Simulation summary

Sn$_{2}$CuAs$_{3}$ in Cc, monoclinic was studied in r²SCAN+rVV10, where its root-mean-square displacement of Cu along one axis at 0 K equals 0.049 Å, its root-mean-square displacement of Sn along one axis at 0 K equals 0.039 Å and its root-mean-square displacement of As along one axis at 0 K equals 0.043 Å.

Within r²SCAN, WTi$_{3}$ in Fm$\bar{3}$m, cubic is found to have a root-mean-square displacement of Ti along one axis at 0 K of 0.051 Å and a root-mean-square displacement of W along one axis at 0 K of 0.036 Å.

RbBi(SCN)4 in P21212 was studied in r²SCAN, where its root-mean-square displacement of Rb along one axis at 0 K equals 0.063 Å, its root-mean-square displacement of Bi along one axis at 0 K equals 0.040 Å, its root-mean-square displacement of C along one axis at 0 K equals 0.070 Å, its root-mean-square displacement of N along one axis at 0 K equals 0.076 Å and its root-mean-square displacement of S along one axis at 0 K equals 0.070 Å.

CrCaP$_{2}$O$_{7}$ in P$\bar{1}$, triclinic was studied in r²SCAN+U, where its root-mean-square displacement of Ca along one axis at 0 K equals 0.052 Å, its root-mean-square displacement of Cr along one axis at 0 K equals 0.043 Å, its root-mean-square displacement of P along one axis at 0 K equals 0.041 Å and its root-mean-square displacement of O along one axis at 0 K equals 0.059 Å.

MgNa$_{2}$GeO$_{4}$ in Pc, monoclinic was studied in r²SCAN, where its root-mean-square displacement of Na along one axis at 0 K equals 0.065 Å, its root-mean-square displacement of Mg along one axis at 0 K equals 0.051 Å, its root-mean-square displacement of Ge along one axis at 0 K equals 0.037 Å and its root-mean-square displacement of O along one axis at 0 K equals 0.060 Å.

Within r²SCAN+U, BaW2O6 in C2/m is found to have a root-mean-square displacement of Ba along one axis at 0 K of 0.041 Å, a root-mean-square displacement of W along one axis at 0 K of 0.031 Å and a root-mean-square displacement of O along one axis at 0 K of 0.059 Å.

CoF6Ir in R-3 was studied in r²SCAN+U, where its root-mean-square displacement of Co along one axis at 0 K equals 0.042 Å, its root-mean-square displacement of Ir along one axis at 0 K equals 0.030 Å and its root-mean-square displacement of F along one axis at 0 K equals 0.062 Å.

Pt$_{7}$Mn in Fm$\bar{3}$m, cubic was studied in r²SCAN, where its root-mean-square displacement of Mn along one axis at 0 K equals 0.043 Å and its root-mean-square displacement of Pt along one axis at 0 K equals 0.029 Å.

Within r²SCAN, Ir$_{2}$MgO$_{6}$ in P4$_{2}$/mnm, tetragonal is found to have a root-mean-square displacement of Mg along one axis at 0 K of 0.047 Å, a root-mean-square displacement of Ir along one axis at 0 K of 0.024 Å and a root-mean-square displacement of O along one axis at 0 K of 0.050 Å.

Within r²SCAN, In$_{2}$Ba$_{2}$O$_{5}$ in Pmm2, orthorhombic is found to have a root-mean-square displacement of Ba along one axis at 0 K of 0.037 Å, a root-mean-square displacement of In along one axis at 0 K of 0.036 Å and a root-mean-square displacement of O along one axis at 0 K of 0.064 Å.

VGaInF$_{6}$ in P312, trigonal was studied in r²SCAN+U, where its root-mean-square displacement of In along one axis at 0 K equals 0.056 Å, its root-mean-square displacement of Ga along one axis at 0 K equals 0.044 Å, its root-mean-square displacement of V along one axis at 0 K equals 0.047 Å and its root-mean-square displacement of F along one axis at 0 K equals 0.068 Å.

Ca$_{3}$SiO$_{5}$ in P6$_{3}$mc, hexagonal was studied in r²SCAN, where its root-mean-square displacement of Ca along one axis at 0 K equals 0.046 Å, its root-mean-square displacement of Si along one axis at 0 K equals 0.042 Å and its root-mean-square displacement of O along one axis at 0 K equals 0.059 Å.

Within r²SCAN, GaSr$_{6}$N$_{5}$ in P6$_{3}$/mcm, hexagonal is found to have a root-mean-square displacement of Sr along one axis at 0 K of 0.042 Å, a root-mean-square displacement of Ga along one axis at 0 K of 0.039 Å and a root-mean-square displacement of N along one axis at 0 K of 0.065 Å.

Within r²SCAN, TiMnIrSi in F-43m is found to have a root-mean-square displacement of Ti along one axis at 0 K of 0.036 Å, a root-mean-square displacement of Mn along one axis at 0 K of 0.036 Å, a root-mean-square displacement of Ir along one axis at 0 K of 0.026 Å and a root-mean-square displacement of Si along one axis at 0 K of 0.045 Å.

Within r²SCAN, orthorhombic Ca$_{2}$Si is found to have a root-mean-square displacement of Ca along one axis at 0 K of 0.057 Å and a root-mean-square displacement of Si along one axis at 0 K of 0.058 Å.

BaZrTeO6 in P-31c was studied in r²SCAN, where its root-mean-square displacement of Ba along one axis at 0 K equals 0.040 Å, its root-mean-square displacement of Zr along one axis at 0 K equals 0.037 Å, its root-mean-square displacement of Te along one axis at 0 K equals 0.031 Å and its root-mean-square displacement of O along one axis at 0 K equals 0.059 Å.

Mn$_{2}$Ca$_{2}$O$_{2}$SeS in Cm, monoclinic was studied in r²SCAN, where its root-mean-square displacement of Ca along one axis at 0 K equals 0.051 Å, its root-mean-square displacement of Mn along one axis at 0 K equals 0.049 Å, its root-mean-square displacement of O along one axis at 0 K equals 0.059 Å, its root-mean-square displacement of Se along one axis at 0 K equals 0.044 Å and its root-mean-square displacement of S along one axis at 0 K equals 0.054 Å.

Within r²SCAN, CuYS$_{2}$ in Pnma, orthorhombic is found to have a root-mean-square displacement of Y along one axis at 0 K of 0.041 Å, a root-mean-square displacement of Cu along one axis at 0 K of 0.056 Å and a root-mean-square displacement of S along one axis at 0 K of 0.051 Å.

Sc6NiTe2 in P-62m was studied in r²SCAN, where its root-mean-square displacement of Sc along one axis at 0 K equals 0.050 Å, its root-mean-square displacement of Ni along one axis at 0 K equals 0.058 Å and its root-mean-square displacement of Te along one axis at 0 K equals 0.036 Å.

NiMgF$_{4}$ in I4$_{1}$md, tetragonal was studied in r²SCAN+U, where its root-mean-square displacement of Mg along one axis at 0 K equals 0.050 Å, its root-mean-square displacement of Ni along one axis at 0 K equals 0.039 Å and its root-mean-square displacement of F along one axis at 0 K equals 0.059 Å.

Y3O3S in R-3 was studied in r²SCAN, where its root-mean-square displacement of Y along one axis at 0 K equals 0.035 Å, its root-mean-square displacement of O along one axis at 0 K equals 0.054 Å and its root-mean-square displacement of S along one axis at 0 K equals 0.048 Å.

ferropseudobrookite (Ti$_{2}$FeO$_{5}$) was studied in r²SCAN+U, where its root-mean-square displacement of Fe along one axis at 0 K equals 0.043 Å, its root-mean-square displacement of Ti along one axis at 0 K equals 0.039 Å and its root-mean-square displacement of O along one axis at 0 K equals 0.057 Å.

Within r²SCAN, NbP in P$\bar{6}$m2, hexagonal is found to have a root-mean-square displacement of Nb along one axis at 0 K of 0.031 Å and a root-mean-square displacement of P along one axis at 0 K of 0.043 Å.

K2PrCl5 in Pnma was studied in r²SCAN+rVV10, where its root-mean-square displacement of K along one axis at 0 K equals 0.066 Å, its root-mean-square displacement of Pr along one axis at 0 K equals 0.039 Å and its root-mean-square displacement of Cl along one axis at 0 K equals 0.062 Å.

Cu2HfTeSeS in C2/m, #12 was studied in r²SCAN, where its root-mean-square displacement of Cu along one axis at 0 K equals 0.050 Å, its root-mean-square displacement of Hf along one axis at 0 K equals 0.033 Å, its root-mean-square displacement of Te along one axis at 0 K equals 0.036 Å, its root-mean-square displacement of Se along one axis at 0 K equals 0.042 Å and its root-mean-square displacement of S along one axis at 0 K equals 0.050 Å.

Ca$_{2}$Ba$_{2}$SbAsO in I4mm, tetragonal was studied in r²SCAN+rVV10, where its root-mean-square displacement of Ba along one axis at 0 K equals 0.041 Å, its root-mean-square displacement of Ca along one axis at 0 K equals 0.051 Å, its root-mean-square displacement of Sb along one axis at 0 K equals 0.039 Å, its root-mean-square displacement of As along one axis at 0 K equals 0.045 Å and its root-mean-square displacement of O along one axis at 0 K equals 0.063 Å.

Within r²SCAN+U, CoNiMgF$_{6}$ in P$\bar{3}$1c, trigonal is found to have a root-mean-square displacement of Mg along one axis at 0 K of 0.050 Å, a root-mean-square displacement of Ni along one axis at 0 K of 0.040 Å, a root-mean-square displacement of Co along one axis at 0 K of 0.042 Å and a root-mean-square displacement of F along one axis at 0 K of 0.059 Å.

Sr7Os4O19 in C2/m was studied in r²SCAN, where its root-mean-square displacement of Sr along one axis at 0 K equals 0.042 Å, its root-mean-square displacement of Os along one axis at 0 K equals 0.027 Å and its root-mean-square displacement of O along one axis at 0 K equals 0.061 Å.

Within r²SCAN+U, Ag2FeGaO4 in P-3m1 is found to have a root-mean-square displacement of Ag along one axis at 0 K of 0.040 Å, a root-mean-square displacement of Fe along one axis at 0 K of 0.040 Å, a root-mean-square displacement of Ga along one axis at 0 K of 0.036 Å and a root-mean-square displacement of O along one axis at 0 K of 0.052 Å.

Within r²SCAN, Sr3P3N7 in P2/c is found to have a root-mean-square displacement of Sr along one axis at 0 K of 0.041 Å, a root-mean-square displacement of P along one axis at 0 K of 0.038 Å and a root-mean-square displacement of N along one axis at 0 K of 0.055 Å.

Within r²SCAN, Ag$_{2}$CaSe$_{2}$ in P$\bar{3}$m1, trigonal is found to have a root-mean-square displacement of Ag along one axis at 0 K of 0.052 Å, a root-mean-square displacement of Ca along one axis at 0 K of 0.055 Å and a root-mean-square displacement of Se along one axis at 0 K of 0.044 Å.

Within r²SCAN, FeGe in C2/m is found to have a root-mean-square displacement of Fe along one axis at 0 K of 0.042 Å and a root-mean-square displacement of Ge along one axis at 0 K of 0.042 Å.